DFT results

crystal & system & functional & remark & result \\
\hline
amorphous In-Ga-Zn-O (In:Ga:Zn = 2:1:1) & In atom (with a share of the trapped electrons; neighbours O at 2.08, 2.19, 2.29, 2.49 and 2.51 Å; nearest metal Ga at 2.62 Å; 2.97 Å from the defect) at interstitial H (charge -1; as a hydroxyl; nearest metals In at 2.8 Å, In at 2.8 Å, In at 2.9 Å, In at 3.0 Å and In at 3.1 Å) & DFT-r2SCAN & not checked against measurements; a learned potential made the glass; it may ionize in a larger cell; metals trap two of the electrons, and in HSE06 such forms are almost never as stable as charge +1; includes a lasting rearrangement of the glass; without the cell's charged background, about 0.2 eV higher per unit of positive charge; with the core hole its sign may differ & initial-state In 1s core-level shift (CLS) from the mean In binding energy in the defect-free film -0.01 eV; initial-state contribution to the In 1s binding energy shift, referenced to the same atom with no defect present 0.14 eV \\
the reaction SiHF2* → SiF2* + H* on Mo(111) & - & harmonic transition-state theory on optB88-vdW//rev-vdW-DF2 & the same calculation in rev-vdW-DF2 missed its lab check on barriers & 200 °C forward rate constant, log10(k/s⁻¹) 10.3; 300 °C forward rate constant, log10(k/s⁻¹) 10.8; 400 °C forward rate constant, log10(k/s⁻¹) 11.2; log10 k$_{b}$ (s⁻¹ per site, unit coverages) at 300 °C 9.0 \\
amorphous InGaZnO4 & Zn atom (bonded to 5 O at 1.97 to 2.29 Å), defect-free, quenched sample 3 & HSE06 on r²SCAN geometries & such values missed their lab check; a learned potential made the glass & zinc-67 quadrupolar coupling C_Q -15.0 MHz \\
polar orthorhombic (Pca21) ZrO2 with N on 1.56% of the anion sites and F on 1.56% of the anion sites & Zr$_{32}$O$_{62}$NF cell at its equilibrium lattice parameters & r²SCAN+rVV10 & - & tr(ε^S)/3 (static, relative) 24.7; static relative permittivity ε$_{r}$ along the long axis a at constant strain 21.3; static dielectric constant along b at fixed strain 26.3; polar-axis (c) static dielectric constant, strain-clamped 26.6 \\
gas-phase dissociative electron attachment e⁻ + MoO2Cl2(NHMe2) → MoO2Cl(NHMe2) + Cl⁻ & - & PBE0-D3(BJ)//ωB97X-D3(BJ) & not checked against measurements & thermochemical reaction threshold ΔE(0 K) -0.18 eV \\
SiBrCl3 adsorbed on Si-terminated ZrSi2(021) (axes c < a < b) & - & detailed balance with unit sticking on optB88-vdW//rev-vdW-DF2 & the same calculation in rev-vdW-DF2 missed its lab check on binding energies & common logarithm of the desorption rate coefficient k$_{des}$ in s⁻¹ at 200 °C 11.7; common logarithm of the desorption rate coefficient k$_{des}$ in s⁻¹ at 300 °C 12.4; common logarithm of the desorption rate coefficient k$_{des}$ in s⁻¹ at 400 °C 12.9 \\
reaction of HF with Si(NH$_{2}$)$_{3}$(OSiH$_{3}$) in water to give SiF(NH$_{2}$)$_{3}$ and SiH$_{3}$(OH) & pure water as a continuum only, non-dissociated solutes at 1 mol/L & r²SCAN-D4/SMD//B3LYP-D4 & checked against only a few measurements; the continuum hydrates HF too weakly & free energy of reaction ΔG$_{r}$ (T = 25 °C) -40.5 kJ/mol \\
MoF$_{6}$/a-HfO$_{2}$ with 6.7 surface OH groups per nm² & associative (non-dissociative) adsorption at 0.84 nm⁻² & HSE06-D3//r²SCAN+rVV10 & not checked against measurements; partly dissociated, with a bond stretched by over 18%; one small patch, and a learned potential made the glass; a bond of the surface opens & E$_{ads}$ (negative for stable adsorption) -2.16 eV \\
gas-phase reaction SnMe3(Me-amd) → SnMe3 + Me-amd & Me-amd: N,N'-dimethylacetamidinato & r²SCAN-D4//PBE0-D3(BJ) & not checked against measurements & ΔH$_{diss}$(298 K) of the bond 279.8 kJ/mol \\
amorphous In-Ga-Zn-O (In:Ga:Zn = 3:1:2) & defect-free, melt-quenched sample 4 & LAK ΔSCF on r²SCAN geometries & such values missed their lab check; a learned potential made the glass & mean O 1s − In 3d core-level binding energy difference minus that of crystalline In$_{2}$O$_{3}$ 0.05 eV; offset of the mean oxygen 1s minus gallium 2p binding-energy difference from the crystalline beta-Ga$_{2}$O$_{3}$ value -0.31 eV; mean O 1s − Zn 2p core-level binding energy difference minus that of crystalline ZnO -0.41 eV \\
cerium-doped Hf$_{0.5}$Zr$_{0.5}$O$_{2}$ in the polar Pca2_1 phase, Ce on 6.25% of cation sites & no applied stress, one SQS realization with cell contents Hf$_{15}$Zr$_{15}$Ce$_{2}$O$_{64}$ & r²SCAN+rVV10 & not checked against measurements & bulk modulus (Voigt–Reuss–Hill average) 217 GPa; G$_{VRH}$ 110 GPa \\
formation of PtF$_{5}$ and CH$_{3}$F from PtF$_{6}$ and CH$_{3}$ via gas-phase abstraction & - & ωB97X-D3(BJ) & - & q_Pt (Hirshfeld, product 1) 1.01 e; length of the newly formed C–F bond in the second product 1.39 Å; second-product Mayer bond order for the newly created C–F bond 0.86; Hirshfeld partial charge q(C) in the second product -0.01 e \\
alpha-Al$_{2}$O$_{3}$ & C incorporated on the Al sublattice adjacent to the Al vacancy, charge +1, spin 3/2, about C1 symmetry, nucleus: Al with 6 O at 1.83 to 1.98 Å, 1.87 Å from the atom with the most spin & DFT-HSE06 & a state with opposed spins is lower; the ground state is unsure; the isotropic part lacks core polarization & principal ²⁷Al hyperfine coupling of smallest magnitude -8.11 MHz; ²⁷Al principal hyperfine constant A$_{ii}$ (middle in magnitude) -9.01 MHz; largest-magnitude principal value of the ²⁷Al hyperfine tensor -9.46 MHz \\
buckled-dimer p(2×2) phase of the clean (100) face of silicon & SnCl4 adsorbed, 1.18 nm² supercell, gas pressure 10 Pa & transition-state theory on HSE06-D3(BJ)//r²SCAN+rVV10 & not checked against measurements; a lower, reacted state exists & log10 of the equilibrium fractional coverage by the intact molecule at 250 °C, ignoring reactions -6.5 \\
zinc-blende SiC (3C, F-43m) with 3.12% Ga substitution on the C sublattice (1.5×10²¹ dopants/cm³) & periodic dopants in charge state q = 0, undoped lattice parameters from r2SCAN, w/o SOC & DFT-r2SCAN & not checked against measurements & total magnetic moment per dopant 1 Bohr magnetons; atom-resolved magnetic moment M(Ga) 0.22 Bohr magnetons; contribution of Ga's neighbours to the magnetic moment 0.16 Bohr magnetons \\
gaseous bis(cyclopentadienyl)osmium (OsCp2) & C atom (bonded to H, 2 C and Os; one of 10 alike), one molecule in free space & r²SCAN+rVV10 & - & C–H bond length 1.08 Å; r(C-C) 1.43 Å; C–Os bond length 2.18 Å \\
gas-phase ion-pair formation e⁻ + TaCpCl4 → TaCpCl3⁺ + Cl⁻ + e⁻ & - & B2GP-PLYP-D3(BJ)//ωB97X-D3(BJ) & not checked against measurements & thermochemical reaction threshold ΔE(0 K) 6.15 eV \\
cluster of 3 Pt atoms on TiN(111) where the next N layer is replaced in full by O & adsorbed without reacting with the surface & r²SCAN+rVV10 & this method missed its lab check; a much lower form may have been missed; rests on an intact structure that is metastable against reacting with the surface; an idealized termination & energy of the heaped or upright form less the flat-lying form -1.73 eV \\
yttrium and niobium co-doped ZrO$_{2}$, monoclinic P21/c polymorph, 6.25% and 6.25% of cation sites respectively & no applied stress, one SQS realization with cell contents Zr$_{28}$Y$_{2}$Nb$_{2}$O$_{64}$ & DFT-PBEsol & not checked against measurements & calculated E$_{gap}$ (counting any defect levels) 3.07 eV \\
outward N diffusion at Al-terminated θ-CuAl$_{2}$(001) & N coverage 5.5 atoms/nm² (4 per cell), most weakly bound atom moving from its most stable subsurface site (depth ≤ 2.15 Å) to its most stable surface site, the rest staying adsorbed & rev-vdW-DF2 + harmonic transition-state theory & not checked against measurements; a whole plane shifted sideways, so it may depend on the slab's size; the saddle leads to a state with a displaced host atom & decadic logarithm of the 200 °C rate coefficient in s⁻¹ 2.6; decadic logarithm of the 300 °C rate coefficient in s⁻¹ 4.4; decadic logarithm of the 400 °C rate coefficient in s⁻¹ 5.7 \\
rhombohedral MoS$_{2}$ & Ta incorporated on the Mo sublattice & HSE06 + a hydrogenic model with r²SCAN's band mass & spin-orbit coupling matters here, and is left out; less sure for a partly filled d or f shell; this method missed its lab check & (0/1-) charge transition level above the VBM 0.08 eV; (0/1-) charge transition level below the CBM 1.25 eV \\
anatase (TiO$_{2}$) & Mg incorporated on the Ti sublattice adjacent to interstitial H, charge-state-specific ground-state geometry & DFT-HSE06 & not checked against measurements & minimum principal component of the elastic dipole tensor, charge state -1, Fermi level at the valence band maximum (positive for expansion) 3.9 eV; P$_{2}$ (principal elastic dipole components ordered P$_{1}$ ≤ P$_{2}$ ≤ P$_{3}$, positive = expansive), q = -1, E$_{F}$ = E$_{VBM}$ 8.5 eV; highest principal component of the elastic dipole tensor, P$_{max}$ (charge state -1, Fermi level at the valence band maximum, positive for expansion of the host) 13.1 eV \\
neutral Sc atom interacting with a neutral Ni atom in vacuum & scandium projectile, nickel target at rest, energies in the laboratory system, classical scattering by the repulsive branch of the lowest state identified & scalar-relativistic r²SCAN & not checked against measurements & nuclear stopping cross section at 177 eV 257 eV Å²; nuclear stopping cross section at 530 eV 477 eV Å²; nuclear stopping cross section at 1766 eV 869 eV Å²; nuclear stopping cross section at 5298 eV 1320 eV Å² \\
BHF$_{2}$(a) → BF$_{2}$(a) + H(a) on the Ru(0001) facet & - & optB88-vdW//rev-vdW-DF2 & not checked against measurements & surface reaction energy ΔE, each adsorbate in its own cell -0.12 eV \\